Computed values

[RPBE] GaBP2 [#156], (11-20) surface plane, t_film = 3.5 Å: calculated band gap = 1.31 eV
[PBE] cubic SrSnO3 [Pm-3m]: lattice constant a = 4.101 Å, density = 6.123 g/cm³, mean distance to the nearest neighbour = 2.220 Å, mean distance from Sr to its 12 nearest neighbours = 2.900 Å; vs experiment: SrSnO3 (perovskite, Pnma): density = 6.434 g/cm³ (from unit-cell volume)